{"formula": "initially bare GaAs(110), after adsorbing 4.4 HCl per nm²", "case": "removal of one surface atom as AsCl3(g), 1.35 nm² cell", "xc": "RPBE//r2SCAN+rVV10", "remark": "not checked against measurements; an upper bound", "removal energy (at the easiest site found, with any ligands taken from the surface) [eV]": 3.59}
{"formula": "iridium (111) surface, bare before adsorption, with 15.7 × 10¹⁴ O atoms/cm² adsorbed", "case": "removal of one surface atom as IrO(g), 0.76 nm² slab cell", "xc": "RPBE//r2SCAN+rVV10", "remark": "not checked against measurements; a rebuilt layer, which a real surface needn't reach; an upper bound", "removal energy (at the easiest site found, with any ligands taken from the surface) [eV]": 4.86}
{"formula": "initially unpassivated silicon (111), 2×2 adatom model with rest atoms, after adsorbing 7.8 bromine atoms per nm²", "case": "removal of one surface atom as SiBr2(g), 1.53 nm² slab cell", "xc": "RPBE//r2SCAN+rVV10", "remark": "not checked against measurements; a rebuilt layer, which a real surface needn't reach; an upper bound", "removal energy (at the easiest site found, with any ligands taken from the surface) [eV]": 2.17}
{"formula": "initially bare InP(110), after adsorbing 8.2 HF per nm²", "case": "removal of one surface atom as PF3(g), 1.47 nm² cell", "xc": "r2SCAN+rVV10", "remark": "not checked against measurements; a rebuilt layer, which a real surface needn't reach; an upper bound", "removal energy (at the easiest site found, with any ligands taken from the surface) [eV]": 2.75}
{"formula": "initially bare Si0.5Ge0.5(100), with buckled dimers (p(2×2)), after adsorbing 8.2 H per nm²", "case": "removal of one surface atom as SiH2(g), 1.23 nm² cell", "xc": "r2SCAN+rVV10", "remark": "not checked against measurements; a rebuilt layer, which a real surface needn't reach; an upper bound; one random arrangement of the alloy", "removal energy (at the easiest site found, with any ligands taken from the surface) [eV]": 4.91}
{"formula": "previously adsorbate-free (10-10) face of GaN loaded with 6.1 HBr per square nanometer", "case": "removal of one surface atom as GaBr3(g), 0.99 nm² slab cell", "xc": "HSE06//r2SCAN+rVV10", "remark": "not checked against measurements; an upper bound", "removal energy (at the easiest site found, with any ligands taken from the surface) [eV]": 3.93}